Computed values

## Bi2Te3 (R-3m), sheet, 1 layer
PBEsol0 results
electron affinity χ: 4.0 eV
experiment: Bi2Te3 (R-3m): electron affinity = 5.2 eV

## orthorhombic lithium magnesium nitride (Pnma, No. 62), (001) surface plane, 12.5 Å thin film
GGA-PBEsol results
electron affinity χ: 2.4 eV

## monoclinic ordered GaSe₀.₇₅S₀.₂₅ (Cm, No. 8), 2D sheet, 2-layer stack
PBEsol+D3+SOC results
remark: doubtful
electron affinity χ: 3.9 eV

## monoclinic WMo₂S₆ (Cm, No. 8), 2D sheet, 1L nanosheet
PBE+D3(BJ) results
electron affinity χ: 4.0 eV